Simulation summary

crystal & space group & system & method & remark & formation energy [eV] \\
\hline
Au$_{2}$Cu$_{2}$Sn$_{3}$Bi & P3m1, no. 156 & neutral carbon interstitial defect, 32-site supercell, all Δμ = 0 relative to the elemental phases & DFT-r2SCAN & doubtful & 3.77 \\
Sc$_{3}$MoN$_{4}$ & P2/c, no. 13 & neutral vacancy on the scandium sublattice (site 2 of 3), 32-site supercell, all Δμ = 0 relative to the elemental phases & r2SCAN+SOC & doubtful: it includes the strain energy of another functional's geometry & 5.39 \\
Ag$_{4}$Al$_{3}$ & R3m, no. 160 & neutral silver-on-aluminum antisite (site 2 of 3), 28-atom host supercell, Al-rich regime & DFT-PBEsol & - & 0.32 \\
Ga$_{3}$BNAs$_{3}$ & P1, no. 1 & neutral hydrogen interstitial defect, 32-site supercell, all Δμ = 0 relative to the elemental phases & PET-OMat-S (machine-learned potential) & - & -0.30 \\
Ga6AlAs7 & C2 & neutral F interstitial, 56-atom cell, from the pure elements & optPBE-vdW & doubtful: it includes the strain energy of another functional's geometry & -2.36 \\
In7PAs4Sb2 & R3m & neutral In vacancy (site 3 of 7), 42-atom cell, from the pure elements & r2SCAN+rVV10 & doubtful: it includes the strain energy of another functional's geometry & 2.06 \\
Hf$_{4}$CN$_{3}$ & P4/mmm, no. 123 & neutral vacancy on the nitrogen sublattice (site 1 of 2), 32-site supercell, all Δμ = 0 relative to the elemental phases & DFT-HSE06 & doubtful: it includes the strain energy of another functional's geometry & 3.36 \\
Li$_{2}$YBiTe$_{4}$ & P2/m, no. 10 & neutral vacancy on the yttrium sublattice, 32-site supercell, all Δμ = 0 relative to the elemental phases & r2SCAN+D3(BJ) & doubtful & 7.04 \\
Li2BaAs2 & I4/mmm & neutral Li-on-As antisite, 45-atom cell, from the pure elements & DFT-r2SCAN & - & 2.10 \\
Pb$_{3}$CdSSe$_{3}$ & P1, no. 1 & neutral cadmium-on-lead antisite (site 1 of 3), 32-site supercell, all Δμ = 0 relative to the elemental phases & DFT (LDA) & doubtful: it includes the strain energy of another functional's geometry & 0.47 \\
PbSn$_{4}$Te$_{5}$ & C2/m, no. 12 & neutral interstitial lead, 30-site supercell, all Δμ = 0 relative to the elemental phases & OFR2 & doubtful: it includes the strain energy of another functional's geometry & 1.45 \\
AuI & C2/m, no. 12 & neutral vacancy on the gold sublattice (site 2 of 2), 32-atom host supercell, I-rich regime & PBEsol+D3(BJ) & doubtful: it includes the strain energy of another functional's geometry & -0.09 \\
Ba$_{2}$Au$_{5}$Ge$_{3}$ & P$\bar{4}$m2, no. 115 & neutral argon interstitial defect, 30-site supercell, all Δμ = 0 relative to the elemental phases & DFT-r2SCAN & - & 3.67 \\
Rb2Ba3Cu2Sb2S10 & C2/m & neutral H interstitial, 38-atom cell, from the pure elements & vdW-DF-cx & doubtful: it includes the strain energy of another functional's geometry & 0.45 \\
Ta3W3Mo & R3m & neutral Mo vacancy, 28-atom cell, from the pure elements & SCAN+rVV10 & doubtful: it includes the strain energy of another functional's geometry & 5.13 \\
Pb4CdS5 & Immm & neutral Pb vacancy (site 2 of 2), 30-atom cell, from the pure elements & DFT-PBEsol & - & 2.19 \\
YScSe$_{2}$ & R3m, no. 160 & neutral hydrogen interstitial defect, 28-site supercell, all Δμ = 0 relative to the elemental phases & r2SCAN+SOC & doubtful: it includes the strain energy of another functional's geometry & -0.72 \\
InAl$_{3}$P$_{2}$As$_{2}$ & Amm2, no. 38 & neutral vacancy on the aluminum sublattice (site 1 of 2), 32-site supercell, all Δμ = 0 relative to the elemental phases & DFT-r2SCAN & - & 3.96 \\
KBiS$_{2}$ & P$\bar{3}$m1, no. 164 & neutral bismuth-on-sulfur antisite, 36-site supercell, all Δμ = 0 relative to the elemental phases & DFT-PBEsol & - & 2.88 \\
MoSeTe & P-3m1 & neutral Te vacancy (site 2 of 2), 36-atom cell, from the pure elements & DFT-r2SCAN & doubtful: it includes the strain energy of another functional's geometry & 2.13 \\
V$_{3}$MnO$_{8}$ & C2, no. 5 & neutral vacancy on the oxygen sublattice (site 1 of 4), 24-site supercell, all Δμ = 0 relative to the elemental phases & BEEF-vdW & not the ground state; doubtful: it includes the strain energy of another functional's geometry & 4.40 \\
Pt$_{2}$Cu & P$\bar{1}$, no. 2 & neutral vacancy on the copper sublattice (next to 2 Cu and 10 Pt), 36-atom host supercell, Pt-rich regime & DFT-PBEsol & - & 1.08 \\
Mg$_{4}$La$_{2}$PtCu & Amm2, no. 38 & neutral lanthanum-on-magnesium antisite (next to 2 Cu, 5 La, 4 Mg and 1 Pt), 32-site supercell, all Δμ = 0 relative to the elemental phases & DFT-PBEsol & - & 0.80 \\
MgScZn$_{3}$ & P2$_{1}$/m, no. 11 & neutral vacancy on the zinc sublattice (3-fold site), 40-site supercell, all Δμ = 0 relative to the elemental phases & PET-OMAD-S (machine-learned potential) & - & 1.51 \\
ScNi$_{6}$P$_{4}$ & P$\bar{6}$m2, no. 187 & neutral carbon interstitial defect, 33-site supercell, all Δμ = 0 relative to the elemental phases & MACE-MPA-0 (machine-learned potential) & - & 2.65 \\
Fe6BGe2 & P-62m & neutral Ge vacancy, 27-atom cell, from the pure elements & TM & doubtful: it includes the strain energy of another functional's geometry & 2.56 \\
V$_{6}$WSi & Pm$\bar{3}$, no. 200 & neutral vacancy on the silicon sublattice, 32-site supercell, all Δμ = 0 relative to the elemental phases & DFT-PBEsol & - & 5.35 \\
In7GaP6As2 & Pm & neutral In-on-P antisite (site 4 of 6), 32-atom cell, from the pure elements & DFT-HSE06 & doubtful: it includes the strain energy of another functional's geometry & 2.66 \\
MgLa$_{3}$O & Pm$\bar{3}$m, no. 221 & neutral vacancy on the lanthanum sublattice, 40-site supercell, all Δμ = 0 relative to the elemental phases & rev-vdW-DF2 & doubtful: it includes the strain energy of another functional's geometry & 1.78 \\
Pd$_{6}$AuSn$_{12}$ & R$\bar{3}$, no. 148 & neutral interstitial gold, 38-site supercell, all Δμ = 0 relative to the elemental phases & DFT-PBEsol & - & -1.63 \\
BaSn4Sb2 & R-3m & neutral Sn vacancy (10-fold site), 28-atom cell, from the pure elements & DFT-r2SCAN & doubtful & -0.44 \\
InB$_{4}$P$_{5}$ & Cm, no. 8 & neutral indium-on-phosphorus antisite (next to 3 B), 30-site supercell, all Δμ = 0 relative to the elemental phases & PET-OMat-S (machine-learned potential) & - & 3.52 \\